Calculated properties

[HSE06] an O vacancy with 2 N in place of 2 O beside it near the interface of amorphous SiO2 on amorphous InGaZnO4 (model 2), 3.2 Å into the amorphous InGaZnO4 from interface 1 (remark: one site in one model; involves a charge at which two N have bonded as N2 or its anion; the defect moves or rebonds away from this site; this method missed its lab check): isotropic N-14 hyperfine coupling of the atom with the most spin (charge state +5) = 30.6 MHz
[LAK on r2SCAN geometries] amorphous 5:1:6 indium-gallium-zinc oxide, Zn atom (bonded to 4 O; 3.59 Å from the defect) at an O vacancy holding one H (charge +1; as H on metal; the missing O was bonded to 2 In and 2 Zn; nearest metals Zn at 1.7 Å, In at 2.0 Å, In at 2.6 Å, Zn at 2.8 Å and Zn at 3.0 Å) (remark: such values missed their lab check; a learned potential made the glass): quadrupole coupling C_Q of ⁶⁷Zn = 17.4 MHz
[transition-state theory on r2SCAN+rVV10] OSG network (SiCOH) of composition Si32C16O48H32 whose bridging units are 25% CH2, reaction Si-O + CH3OH → Si-OCH3 + H-O of one molecule with one Si-O bond, at one 1.64 Å bond picked for a low product, with the attacked Si bonded to 3 O and 1 C, and the leaving O to 2 Si at an angle of 135° to the bond (remark: not checked against measurements; the glass is a bond-switching model; may be several orders of magnitude too high; no tunnelling or back reaction): log10 of the rate constant in s⁻¹ (once the molecule is beside the bond, 25 °C) = -13.3, log10 of the rate per bond in s⁻¹ (in equilibrium with the gas at 1 bar, 25 °C) = -14.7
[PBEsol + harmonic transition-state theory on rescaled r2SCAN geometries and vibrations] Ti2AlC [P63/mmc], interstitial Cl diffusion, in the fastest direction, within the (001) plane, under 1 bar each of HCl and H2, as if the solution stayed dilute and no compound formed (remark: not checked against measurements; one saddle of the network is mostly a move of host atoms, with an assumed prefactor; a lower path may have been missed): log10 of the permeability in atoms/(m s) (100 °C) = -16.9, log10 of the permeability in atoms/(m s) (400 °C) = -1.5, log10 of the permeability in atoms/(m s) (800 °C) = 5.8
[HSE06] HfZrO4 (HZO) [Pc], defect pair of C on the O site and La on the Hf site (C(O)–La(Hf)), polar orthorhombic phase, Hf and Zr in alternate (001) planes, charge 0, spin 1/2, on the O site with 2 Hf and 2 Zr at a mean 2.19 Å, about C1 symmetry, nucleus: Zr with 7 O at 2.00 to 2.58 Å and 1 C at 2.15 Å, 2.15 Å from the atom with the most spin (remark: this charge is never the stable one; the isotropic part is numerically unsure by about 3 MHz; the isotropic part lacks core polarization): principal ⁹¹Zr hyperfine value (smallest in size) = 6.79 MHz, principal ⁹¹Zr hyperfine value (middle in size) = 10.0 MHz, principal ⁹¹Zr hyperfine value (largest in size) = 11.4 MHz
[harmonic transition-state theory on rev-vdW-DF2] reaction AlH2(dmap)* → AlH(dmap)* + H* on Al/Cu-terminated η2-CuAl(001) (axes b < c < a), dmap: 1-dimethylamino-2-propoxide (remark: this method missed its lab check on barriers): log10 of the forward rate constant in s⁻¹ (200 °C) = 5.8, log10 of the forward rate constant in s⁻¹ (300 °C) = 7.2, log10 of the forward rate constant in s⁻¹ (400 °C) = 8.1, log10 of the backward rate constant in s⁻¹ (300 °C, per site at unit coverages) = 8.7, log10 of the reaction probability per collision from the gas (300 °C) = 0.0
[DD-RSH-CAM] alpha-beryllia, Nb on the Be site (Nb(Be)): emission width at 300 K (electron capture at charge +2) = 0.89 eV
[PBE0-D3(BJ)//ωB97X-D3(BJ)] gas-phase conversion of Ti(CH3)Cl3 to Ti(CH3O)Cl3 via protonolysis by CH3OH with release of CH4 (remark: the same calculation in ωB97M-V missed its lab check on transition metals' reaction enthalpies): reaction enthalpy at 298 K = -173.2 kJ/mol
[LDA] HfO2:Er (Pca2₁, 6.25% cation-site substitution, 1.56% of O sites vacant for charge balance), (111) film at -2% biaxial strain, one quasi-random Hf30Er2O63 cell, uniform polarization reversal through the tetragonal structure (remark: not checked against measurements): switching barrier = 50.8 meV per formula unit, energy of the reversed state relative to the start, with the dopants left in place = 16.4 meV per formula unit, spontaneous polarization (half the charge switched along c) = 54.8 μC/cm²
[PBEsol on HSE06 geometries] α-aluminum oxide, Cr on the Al site (Cr(Al)), charge +1, spin 1, about C1 symmetry, nucleus: O with 1 Cr at 1.87 Å and 3 Al at 1.88 to 2.01 Å, 1.87 Å from the atom with the most spin: isotropic ¹⁷O hyperfine coupling a = 2.64 MHz, axial ¹⁷O hyperfine coupling b (A∥ = a + 2b) = 2.22 MHz, quadrupole coupling eQVzz/h of ¹⁷O = -2.49 MHz, net spin on the atom (in its Voronoi cell) = 0.033 electrons
[r2SCAN+rVV10//rev-vdW-DF2] CH3CHI adsorbed on Rh(111) precovered with 1.9 (MeCp) per nm², 1.57 nm² cell (remark: the same calculation in rev-vdW-DF2 missed its lab check on clean surfaces; an adsorbed state may be short-lived; the slab's lower magnetic state isn't used): formation energy (against CH4(g), HI(g) and H2(g)) = 1.08 eV
[r2SCAN ΔSCF on r2SCAN+rVV10 geometries] a-HfO2 with F coverage of 6.7 nm⁻², surface Hf atom (bonded to 3 O and 3 F; 2.7 Å below the adsorbate-free surface's top heavy atom) beside intact adsorbed N2H4, coverage 0.84 per nm² (remark: its lab check passed, but had no case like this; one small patch, and a learned potential made the glass; the surface is metastable, as it has a lower form; its calibration, in a metal, may not carry over; a bond of the surface opens; less sure for a transition metal in a compound): core-level Hf 4f7/2 binding energy (from the vacuum level of the adsorbate-free surface, calibrated to one measured line) = 22.76 eV
[rev-vdW-DF2] SiH3N(CH3)2* → N(CH3)2* + SiH3* on C54-TiSi2(111) (Si-terminated) with 8.8 Si/nm² preadsorbed, 1.36 nm² cell (remark: this method missed its lab check on clean surfaces' barriers; it binds differently on the clean surface; the clean surface's value is doubtful): energy of the transition state less that on the clean surface, both relative to the gas = 0.39 eV
[HSE06 ΔSCF on r2SCAN+rVV10 geometries] hydroxylated monoclinic ZrO2(-111) surface (4.5 bridging OH/nm²), Ru atom (bonded to 8 C) of intact adsorbed RuCpEt(CO)2, coverage 0.75 per nm² (remark: its lab check passed, but had no case like this; its calibration, in a metal, may not carry over; less sure for a transition metal in a compound): core-level Ru 3d5/2 binding energy (from the vacuum level of the adsorbate-free surface, calibrated to one measured line) = 287.00 eV
[G0W0@ωB97X-D3(BJ)//ωB97X-D3(BJ)] gaseous Si(nPr)Cl2, name: dichloro(propyl)silicon (remark: not checked against measurements): binding energy of occupied level 1 (counted from the highest, with levels of like energy grouped) = 8.6 eV, binding energy of occupied level 2 (counted from the highest, with levels of like energy grouped) = 11.3 eV, binding energy of occupied level 3 (counted from the highest, with levels of like energy grouped) = 11.6 eV, binding energy of occupied level 4 (counted from the highest, with levels of like energy grouped) = 11.8 eV, binding energy of occupied level 5 (counted from the highest, with levels of like energy grouped) = 12.1 eV, binding energy of occupied level 6 (counted from the highest, with levels of like energy grouped) = 12.6 eV
[HSE06] interstitial O near the interface of SiO2 on Si0.5Ge0.5(001) strained to Si, 2.4 Å into the amorphous SiO2 from interface 1, bonded to 2 Si at charge 0, bonded to 2 Si at charge -2 (remark: one site in one model; shallow levels aren't counted; includes a wider rearrangement of the stack; its depth differs with its charge): stable charge across the gap of Si0.5Ge0.5 = -2 e
[r2SCAN] amorphous 10:1:1 indium-gallium-zinc oxide, 17 non-hydroxyl O atoms (those within 4 Å of the defect) at two interstitial H from a split H2 (charge 0; as one H on metal and a hydroxyl; the metals nearest to either H are In at 1.9 Å, In at 2.0 Å, In at 2.5 Å, In at 2.6 Å and In at 2.7 Å) (remark: not checked against measurements; a learned potential made the glass): mean initial-state O 1s binding-energy shift (relative to the same atoms without the defect) = 0.06 eV
[CCSD(T)//ωB97X-D3(BJ) (ωB97X-V for some structures)] the gas-phase ligand exchange RuCl4 + Si2H6 → RuHCl3 + SiH3SiH2Cl (remark: not checked against measurements; a ground state's spin is unsure; a lower saddle may exist; its basis overbinds saddles with such heavy atoms, so the barrier is probably too low): activation enthalpy at 298 K (from separated reactants, singlet path) = 48.9 kJ/mol
[harmonic transition-state theory on r2SCAN+rVV10//rev-vdW-DF2] acac* + H2O2* → Hacac* + OOH* on Cu(111), Hacac: acetylacetone (enol), acac: acetylacetonate (remark: the same calculation in rev-vdW-DF2 missed its lab check on barriers; a lower minimum lies just before the saddle): log10 of the forward rate constant in s⁻¹ (200 °C, per site at unit coverages) = 12.4, log10 of the forward rate constant in s⁻¹ (300 °C, per site at unit coverages) = 12.1, log10 of the forward rate constant in s⁻¹ (400 °C, per site at unit coverages) = 11.8
[r2SCAN] InN:C (P63mc, [C] = 2.0×10²¹ cm⁻³, 6.25% of In sites), periodic array of neutral dopants, at the undoped r2SCAN lattice, site symmetry m (remark: not checked against measurements; the host is distorted throughout the cell): lattice strain along c if the cell were freed = -1.815 %, lattice strain perpendicular to c if the cell were freed = -0.430 %, linear lattice strain per dopant density = -4.45 Å³
[ωB97X-D3(BJ)] gaseous Co(vtms)(CO)2(NO), name: dicarbonyl(nitrosyl)(vinyltrimethylsilane)cobalt: shortest Co-C distance (center to ligand) = 1.832 Å, longest Co-C distance (center to ligand) = 2.179 Å, Co-N distance = 1.699 Å, C-Co-C angle = 102 degrees, C-Co-N angle = 114 degrees, smallest C-Co-vtms angle = 104 degrees
[r2SCAN+rVV10 on rescaled rev-vdW-DF2 geometries] Al/Rh-terminated RhAl(110) with N in a subsurface interstitial position, 1.3 N atoms/nm², most stable site 2.15 to 4.3 Å deep (remark: the same calculation in rev-vdW-DF2 missed its lab check on pure metals): absorption energy (N taken from gaseous NH3 minus 3/2 H2, negative if exothermic) = 3.76 eV, energy relative to N on the surface = 2.63 eV
[r2SCAN+rVV10] initially bare NiAl(110), after adsorbing 8.7 O per nm², 0.92 nm² cell (remark: a rebuilt layer, which a real surface needn't reach): mean Bader charge (added O bonded to 3 Al, with at least one of those over 0.6 Å above it) = -1.77 e, mean O-Al bond length (added O bonded to 3 Al, with at least one of those over 0.6 Å above it) = 1.822 Å
[HSE06-D3(BJ)//r2SCAN+rVV10] β-phase Si3N4 (0001) surface functionalized with NH2 at 6.0 groups/nm² and NH at 6.0 groups/nm², etch step (*N)SiF3 + HCl(g) + NH3(g) → *NH + NH3(g) + SiClF3(g) (HCl breaking the last Si-N back bond, with NH3 as the proton's relay; once the site has reacted with 2 HF), 1.50 nm² cell (remark: not checked against measurements): reaction energy (from the separated reactants to the separated products) = -0.13 eV, reaction energy (from the separated reactants to the adsorbed products, before desorption) = -1.52 eV, desorption energy of both gaseous products = 1.39 eV